DFT results

Formula	Symmetry	System	Method	Calculated E<sub>g</sub> [eV]
SrCuGe	No. 194	(11-20) in-plane biaxial strain of -0.8%	HSE06	0.00